We ran r2SCAN on alpha-HfNI and found that its density is 7.14 g/cm³, its energy above competing phases is -128 meV/atom and its cohesive energy is 5.79 eV/atom.
We ran r2SCAN+rVV10 on clinopyroxene MgGeO3 [C2/c] and found that its density is 4.47 g/cm³, its energy above competing phases is 11 meV/atom and its cohesive energy is 5.27 eV/atom. As measured, MgGeO3 (ilmenite, R-3) has a density of 4.97 g/cm³.
When rhombohedral PtZr8As4Te8 [R-3m] is calculated with r2SCAN, the density is 7.09 g/cm³, the energy above competing phases is 63 meV/atom, the cohesive energy is 4.95 eV/atom and the states at Fermi level is 0.39 per eV per atom.
When monoclinic RbBa3Ir6O19 [P2_1] is calculated with r2SCAN, the density is 7.69 g/cm³, the energy above competing phases is 13 meV/atom, the cohesive energy is 5.00 eV/atom and the states at Fermi level is 0.22 per eV per atom.